Q: What does PBEsol give for monoclinic Mn2CoPd3Ni9 (Cm)?
A: The formation energy is 0.07 eV atom⁻¹.

Task: estimate the PBEsol+DMFT result for the orthorhombic Rh6NiAl5(010) surface (Cmmm) (6.3 Å film).
Answer: long-time d-shell moment in the paramagnet (maximum over sites) 0.552 μ_B, largest instantaneous d-shell magnetic moment 1.137 μ_B and quasiparticle mass enhancement factor m*/m_b 1.501

Q: What does r2SCAN+SOC give for the hexagonal In2Se(0001) surface (P63/mmc) (11.3 Å film)?
A: The vacuum work function is 3.58 eV.

Q: What does PBEsol give for substitutional Sb on the P site (Sb_P) (8-fold site) in orthorhombic Sr2HgP2 (Cmc21) (1 in 12)?
A: The ΔE_sub is 0.33 eV.